At the r2SCAN+rVV10 level, niobium nitride (NbN) (#109) shows a computed energy band gap of 0.5 eV. In experiments on NbN (phase not stated), the band gap is 0 eV (a metal, no gap).

At the DFT-r2SCAN level, Be1 Cd1 Hg1 Se3 (#156) shows a length of lattice vector a of 4.087 Å and a cell length c of 10.34 Å.

At the DFT-PBE level, In2GaSb3 (P3m1) shows an E_f of -0.1 eV atom⁻¹.

According to DFT (LDA), Ni1 Pd1 Si2 (#31) (remark: doubtful: it includes the strain energy of another functional's geometry) has an E_f of -0.5 eV atom⁻¹.

At the HSE03 level, the (001) surface of PdSb2 (C2/c) (9.0 Å film) shows an E_vac − E_F of 4.6 eV.

According to DFT-PBEsol, ordered Ga0.2Al0.8 (#2) has a length of lattice vector a of 2.888 Å, a b-axis length of 4.919 Å and a cell length c of 6.360 Å.

At the DFT-PBE level, a (010) slab of gold(III) oxide (Au2O3) (#43) (9.6-Å-thick slab) shows a CBM depth below vacuum of 6.3 eV.

According to DFT-PBEsol, In incorporated on the Si sublattice (site 1 of 2) in ordered Sn0.5GeSi1.5N4 (#5) (substituted fraction x = 1/6) has a length of lattice vector a of 9.702 Å, a b-axis length of 6.861 Å, a cell length c of 6.879 Å, an average distance from the impurity site to the 4 nearest atoms of 2.084 Å and a ΔV/V (per-atom volumes) of 4.548 %.